Computed values

We ran ωB97M-V//ωB97X-D3(BJ) on the dipolar dissociation (DD) channel e⁻ + IrH2F2 → H⁻ + [IrHF2]⁺ + e⁻ (gas phase) (remark: not checked against measurements) and found that its thermochemical threshold Eth(0 K) is 12.20 eV.